Calculations on triclinic C28H18Cl6 (space group P-1, no. 2) with r2SCAN+rVV10 yield an electron density-of-states effective mass of 5.8 mₑ, a conduction band effective density of states N_c at 300 K of 3.5e+20 cm⁻³, an energy of the next conduction band above the lowest one of 0.02 eV, a m_h of 4.7 mₑ, a density-of-states mass m_d* for holes of 7.9 mₑ and an effective density of states for holes at T = 300 K of 5.6e+20 cm⁻³.
With r²SCAN, we obtain for rhombohedral Ca2CuO2Br (space group R-3m, no. 166) an electron density-of-states effective mass of 2.8 mₑ, a conduction band effective density of states N_c at 300 K of 1.2e+20 cm⁻³, an energy of the next conduction band above the lowest one of 1.73 eV, a m_h of 22 mₑ, a density-of-states mass m_d* for holes of 31 mₑ and an effective density of states for holes at T = 300 K of 4.3e+21 cm⁻³.
Calculations on triclinic C13H14O3S (space group P-1, no. 2) with r2SCAN+rVV10 yield an electron density-of-states effective mass of 4.3 mₑ, a conduction band effective density of states N_c at 300 K of 2.3e+20 cm⁻³, an energy of the next conduction band above the lowest one of 0.26 eV, a m_h of 24 mₑ, a density-of-states mass m_d* for holes of 15 mₑ and an effective density of states for holes at T = 300 K of 1.4e+21 cm⁻³.
With r2SCAN+rVV10, we obtain for monoclinic C24H16O4 (space group C2, no. 5) an electron density-of-states effective mass of 4.4 mₑ, a conduction band effective density of states N_c at 300 K of 2.3e+20 cm⁻³, an energy of the next conduction band above the lowest one of 0.03 eV, a m_h of 46 mₑ, a density-of-states mass m_d* for holes of 17 mₑ and an effective density of states for holes at T = 300 K of 1.7e+21 cm⁻³.
Calculations on tetragonal bismuth molybdenum oxide Bi2MoO6 (space group P42/mnm, no. 136) with r²SCAN yield an electron density-of-states effective mass of 1.2 mₑ, a conduction band effective density of states N_c at 300 K of 3.1e+19 cm⁻³, an energy of the next conduction band above the lowest one of 0.00 eV, a m_h of 0.41 mₑ, a density-of-states mass m_d* for holes of 0.63 mₑ and an effective density of states for holes at T = 300 K of 1.2e+19 cm⁻³.
With r2SCAN+rVV10, we obtain for monoclinic cesium lanthanum erbium telluride Cs3La2ErTe6 (space group C2/m, no. 12) an electron density-of-states effective mass of 1.3 mₑ, a conduction band effective density of states N_c at 300 K of 3.8e+19 cm⁻³, an energy of the next conduction band above the lowest one of 0.23 eV, a m_h of 0.73 mₑ, a density-of-states mass m_d* for holes of 1.3 mₑ and an effective density of states for holes at T = 300 K of 3.9e+19 cm⁻³.
Calculations on cubic platinum gallium oxide PtGa8O8 (space group Fm-3m, no. 225) with r²SCAN yield an electron density-of-states effective mass of 0.22 mₑ, a conduction band effective density of states N_c at 300 K of 2.6e+18 cm⁻³, an energy of the next conduction band above the lowest one of 2.43 eV, a m_h of 3.6 mₑ, a density-of-states mass m_d* for holes of 12 mₑ and an effective density of states for holes at T = 300 K of 1e+21 cm⁻³.
Calculations on CsGdBeTe3 (space group Cmcm) with r2SCAN+rVV10 yield an electron density-of-states effective mass of 0.86 mₑ, a conduction band effective density of states N_c at 300 K of 2e+19 cm⁻³, an energy separation to the next conduction band of the same spin of 0.12 eV, a m_h of 0.52 mₑ, a density-of-states mass m_d* for holes of 0.98 mₑ and an effective density of states for holes at T = 300 K of 2.4e+19 cm⁻³.
With r2SCAN+rVV10, we obtain for C11H9F2N3O (space group P-1) an electron density-of-states effective mass of 17 mₑ, a conduction band effective density of states N_c at 300 K of 1.7e+21 cm⁻³, an energy of the next conduction band above the lowest one of 0.09 eV, a m_h of 14 mₑ, a density-of-states mass m_d* for holes of 12 mₑ and an effective density of states for holes at T = 300 K of 1.1e+21 cm⁻³.
Calculations on AgAl5Se8 (space group P-42m) with r2SCAN+rVV10 yield an electron density-of-states effective mass of 0.28 mₑ, a conduction band effective density of states N_c at 300 K of 3.7e+18 cm⁻³, an energy of the next conduction band above the lowest one of 0.05 eV, a m_h of 0.98 mₑ, a density-of-states mass m_d* for holes of 3.7 mₑ and an effective density of states for holes at T = 300 K of 1.8e+20 cm⁻³.
With r2SCAN+rVV10, we obtain for monoclinic rubidium dysprosium holmium sulfide Rb3Dy2HoS6 (space group C2/m, no. 12) an electron density-of-states effective mass of 1.3 mₑ, a conduction band effective density of states N_c at 300 K of 3.8e+19 cm⁻³, an energy of the next conduction band above the lowest one of 0.50 eV, a m_h of 0.90 mₑ, a density-of-states mass m_d* for holes of 1.7 mₑ and an effective density of states for holes at T = 300 K of 5.8e+19 cm⁻³.
Calculations on monoclinic yttrium silver neptunium sulfide Y2Ag2NpS6 (space group C2/m, no. 12) with r²SCAN yield an electron density-of-states effective mass of 6.4 mₑ, a conduction band effective density of states N_c at 300 K of 4.1e+20 cm⁻³, an energy separation to the next conduction band of the same spin of 0.00 eV, a m_h of 2.0 mₑ, a density-of-states mass m_d* for holes of 2.5 mₑ and an effective density of states for holes at T = 300 K of 1e+20 cm⁻³.
With r2SCAN+rVV10, we obtain for Rb3CePm2S6 (space group C2/m) an electron density-of-states effective mass of 1.0 mₑ, a conduction band effective density of states N_c at 300 K of 2.6e+19 cm⁻³, an energy separation to the next conduction band of the same spin of 0.20 eV, an energy separation to the opposite-spin conduction band minimum of 0.05 eV, a density-of-states mass m_d* for holes of 19 mₑ and an effective density of states for holes at T = 300 K of 2.1e+21 cm⁻³.
With r2SCAN+rVV10, we obtain for monoclinic lithium silver bismuth bromide Li2AgBiBr6 (space group C2, no. 5) an electron density-of-states effective mass of 2.0 mₑ, a conduction band effective density of states N_c at 300 K of 7.2e+19 cm⁻³, an energy of the next conduction band above the lowest one of 0.30 eV, a m_h of 2.5 mₑ, a density-of-states mass m_d* for holes of 4.6 mₑ and an effective density of states for holes at T = 300 K of 2.5e+20 cm⁻³.
Calculations on elpasolite Cs2NaFeCl6 with r2SCAN+U+rVV10 yield an electron density-of-states effective mass of 12 mₑ, a conduction band effective density of states N_c at 300 K of 9.8e+20 cm⁻³, an energy separation to the next conduction band of the same spin of 0.00 eV, a m_h of 2.5 mₑ, a density-of-states mass m_d* for holes of 4.5 mₑ and an effective density of states for holes at T = 300 K of 2.4e+20 cm⁻³.
With r²SCAN, we obtain for rhombohedral zinc manganese selenide Zn4MnSe5 (space group R3m, no. 160) an electron density-of-states effective mass of 0.16 mₑ, a conduction band effective density of states N_c at 300 K of 1.6e+18 cm⁻³, an energy separation to the next conduction band of the same spin of 0.52 eV, a m_h of 3.8 mₑ, a density-of-states mass m_d* for holes of 5.3 mₑ and an effective density of states for holes at T = 300 K of 3.1e+20 cm⁻³.
With r2SCAN+rVV10, we obtain for monoclinic C10H10Br2Cl4N2O2U (space group C2/m, no. 12) an electron density-of-states effective mass of 30 mₑ, a conduction band effective density of states N_c at 300 K of 4.2e+21 cm⁻³, an energy of the next conduction band above the lowest one of 0.14 eV, a m_h of 26 mₑ, a density-of-states mass m_d* for holes of 11 mₑ and an effective density of states for holes at T = 300 K of 8.6e+20 cm⁻³.
With r²SCAN, we obtain for rhombohedral SrZr(BO3)2 (space group R-3, no. 148) an electron density-of-states effective mass of 4.7 mₑ, a conduction band effective density of states N_c at 300 K of 2.6e+20 cm⁻³, an energy of the next conduction band above the lowest one of 0.20 eV, a m_h of 2.4 mₑ, a density-of-states mass m_d* for holes of 5.1 mₑ and an effective density of states for holes at T = 300 K of 2.9e+20 cm⁻³.
With r²SCAN, we obtain for monoclinic potassium cerium neptunium oxide K3CeNp2O9 (space group Cm, no. 8) an electron density-of-states effective mass of 33 mₑ, a conduction band effective density of states N_c at 300 K of 4.7e+21 cm⁻³, an energy separation to the next conduction band of the same spin of 0.04 eV, an energy separation to the opposite-spin conduction band minimum of 0.02 eV, a m_h of 24 mₑ and a density-of-states mass m_d* for holes of 10 mₑ.
Calculations on triclinic C5H11Cl2NO2PtS (space group P1, no. 1) with r2SCAN+rVV10 yield an electron density-of-states effective mass of 11 mₑ, a conduction band effective density of states N_c at 300 K of 9.6e+20 cm⁻³, an energy of the next conduction band above the lowest one of 0.05 eV, a m_h of 10 mₑ, a density-of-states mass m_d* for holes of 8.4 mₑ and an effective density of states for holes at T = 300 K of 6.1e+20 cm⁻³.
Calculations on C15H20Cl2N2Ru (space group P-1) with r2SCAN+rVV10 yield an electron density-of-states effective mass of 5.2 mₑ, a conduction band effective density of states N_c at 300 K of 3e+20 cm⁻³, an energy of the next conduction band above the lowest one of 0.11 eV, a m_h of 34 mₑ, a density-of-states mass m_d* for holes of 14 mₑ and an effective density of states for holes at T = 300 K of 1.3e+21 cm⁻³.
Calculations on rhombohedral titanium vanadium sulfide TiVS3 (space group R-3, no. 148) with r²SCAN yield an electron density-of-states effective mass of 3.5 mₑ, a conduction band effective density of states N_c at 300 K of 1.6e+20 cm⁻³, an energy separation to the next conduction band of the same spin of 0.02 eV, a m_h of 0.93 mₑ, a density-of-states mass m_d* for holes of 3.3 mₑ and an effective density of states for holes at T = 300 K of 1.5e+20 cm⁻³.
With r2SCAN+rVV10, we obtain for tetragonal lithium gallium iodide LiGa3I4 (space group I4/mmm, no. 139) an electron density-of-states effective mass of 0.49 mₑ, a conduction band effective density of states N_c at 300 K of 8.6e+18 cm⁻³, an energy of the next conduction band above the lowest one of 0.09 eV, a m_h of 0.22 mₑ, a density-of-states mass m_d* for holes of 0.33 mₑ and an effective density of states for holes at T = 300 K of 4.8e+18 cm⁻³.
With r²SCAN, we obtain for tetragonal LaAc(AsO4)2 (space group I-4m2, no. 119) an electron density-of-states effective mass of 0.52 mₑ, a conduction band effective density of states N_c at 300 K of 9.3e+18 cm⁻³, an energy of the next conduction band above the lowest one of 0.91 eV, a m_h of 2.2 mₑ, a density-of-states mass m_d* for holes of 9.7 mₑ and an effective density of states for holes at T = 300 K of 7.5e+20 cm⁻³.